First-principles data

Calculations on holes in CaTi(PO4)2 (C2/m) with HSE06 with spin–orbit coupling yield a thermoelectric power (TEP) at 900 K with doping of 1e+18 per cubic centimetre of 808 uV/K, a thermoelectric power (TEP) at 900 K with doping of 1e+19 per cubic centimetre of 610 uV/K, a thermoelectric power (TEP) at 900 K with doping of 1e+20 per cubic centimetre of 411 uV/K and a thermoelectric power (TEP) at 900 K with doping of 1e+21 per cubic centimetre of 212 uV/K.
Calculations on tetragonal Cd₂Hg₂Te₅Zn (I4̄m2) (at 300 K) with r2SCAN+rVV10 yield a lattice thermal conductivity (kL) of 0.71 W m⁻¹ K⁻¹, a phonon thermal conductivity of the isotopically pure crystal of 0.72 W m⁻¹ K⁻¹, a κ_lat (grain size 100 nm) of 0.61 W m⁻¹ K⁻¹, a lattice thermal diffusivity αL of 0.58 mm²/s, an isochoric volumetric heat capacity of 1.22 MJ/(m³ K) and a heat-capacity-weighted mean anharmonic linewidth relative to frequency (%) of 5.4.
With PBEsol with spin–orbit coupling, we obtain for HfZr2C3 (P-3m1) a TCR at 300 K of 0.52 % per K, a 77 K resistivity of 0.87 μΩ-cm, a lowest 8 nm nanowire resistivity among the three axes at 300 K of 58 μΩ-cm, a current-weighted average electron MFP ⟨ℓ⟩ at 300 K of 25 nm, a Drude momentum relaxation time at 300 K of 32 fs and an electronic heat conductivity λe at 300 K by the Wiedemann–Franz–Lorenz law of 48 W m⁻¹ K⁻¹.
With r2SCAN+U, we obtain for orthorhombic FeO₇SbY₂ (Imma) (at 300 K) a lattice thermal conductivity (kL) of 2.5 W m⁻¹ K⁻¹, a phonon thermal conductivity of the isotopically pure crystal of 2.5 W m⁻¹ K⁻¹, a κ_lat (grain size 100 nm) of 2.1 W m⁻¹ K⁻¹, a lattice thermal diffusivity αL of 0.95 mm²/s, an isochoric volumetric heat capacity of 2.62 MJ/(m³ K) and a heat-capacity-weighted mean anharmonic linewidth relative to frequency (%) of 4.9.
With r2SCAN with spin–orbit coupling, we obtain for holes in the valence band of monoclinic barium calcium tungstate (C2/m) a thermoelectric power (TEP) at 300 K with doping of 1e+18 per cubic centimetre of 789 uV/K, a thermoelectric power (TEP) at 300 K with doping of 1e+19 per cubic centimetre of 591 uV/K, a thermoelectric power (TEP) at 300 K with doping of 1e+20 per cubic centimetre of 393 uV/K and a thermoelectric power (TEP) at 300 K with doping of 1e+21 per cubic centimetre of 198 uV/K.
Calculations on monoclinic yttrium metaphosphate (Cc) with r2SCAN yield an E_form of -2.72 eV atom⁻¹.
With r2SCAN, we obtain for Sr4Hf3O10 (I4/mmm) (remark: has imaginary modes) a most negative vibrational frequency of the lattice of -167 cm⁻¹ and a phonon cut-off frequency ν_max of 868 cm⁻¹.
With r2SCAN+rVV10, we obtain for Sn3Se2S2 (C2/m) a linear strain along a (%) per 1% increase in volume of 0.52, a percent change in lattice parameter b per 1% change in volume of 0.08 and a percent expansion of the c axis for 1% volume expansion of 0.42.
Calculations on rhombohedral O₆PdSr₄ (R3̄c) with r2SCAN (remark: without LO-TO splitting) yield a top zone-centre optical mode of 533 cm⁻¹.
With r2SCAN, we obtain for trigonal Al₂CaGe₂O₈ (P3̄) a 298 K rms displacement ⟨u_c²⟩^(1/2) of calcium atoms of 0.084 angstrom, an rms vibrational amplitude of calcium in a direction perpendicular to c at 298 K of 0.087 angstrom, a 298 K rms displacement ⟨u_c²⟩^(1/2) of aluminum atoms of 0.079 angstrom, an rms vibrational amplitude of aluminum in a direction perpendicular to c at 298 K of 0.073 angstrom, a 298 K rms displacement ⟨u_c²⟩^(1/2) of germanium atoms of 0.076 angstrom and an rms vibrational amplitude of germanium in a direction perpendicular to c at 298 K of 0.071 angstrom.
Calculations on tetragonal CuGaI₄ (I4̄) with r2SCAN yield a NLO coefficient d_powder of 20.6 pm/V, a maximum SHG coefficient d for parallel pump and harmonic polarizations of 28.1 pm/V and a Miller δ of 0.356 pm/V.
With HSE06 with spin–orbit coupling, we obtain for electrons in the conduction band of monoclinic O₁₂SnV₄ (C2) (remark: The electrons are so heavy that they may hop rather than move in bands, which the calculation assumes) a maximum power factor per unit relaxation time (PF/τ) at 300 K of 8.8 ×10¹⁰ W/(m K² s), a maximum power factor per unit relaxation time (PF/τ) at 600 K of 9.5 ×10¹⁰ W/(m K² s) and a maximum power factor per unit relaxation time (PF/τ) at 900 K of 10 ×10¹⁰ W/(m K² s).
Calculations on rhombohedral B₂MgO₆Pt (R3̄) with r2SCAN yield a one-dimensional r.m.s. amplitude of vibration of magnesium atoms at 0 K of 0.049 angstrom, a one-dimensional r.m.s. amplitude of vibration of platinum atoms at 0 K of 0.024 angstrom, a one-dimensional r.m.s. amplitude of vibration of boron atoms at 0 K of 0.049 angstrom and a one-dimensional r.m.s. amplitude of vibration of oxygen atoms at 0 K of 0.051 angstrom.
With r2SCAN, we obtain for Al₆O₁₂Sr₄Te sodalite a high-frequency dielectric constant of 2.92, an ionic dielectric constant of 5.76, a refractive index of 1.71, a birefringence magnitude of 0.000, a below-gap reflectance of 0.069 and an electronic polarisability of 38.6 Å³ per formula unit.
With r2SCAN, we obtain for tetragonal CuN₂P (I4̄2d) (remark: without LO-TO splitting) a top zone-centre optical mode of 1016 cm⁻¹.
With r2SCAN, we obtain for trigonal Cu₂HfP₂ (P3̄m1) a Tc with μ* = 0.10 of 0.00 K and a Tc with μ* = 0.16 of 0.00 K.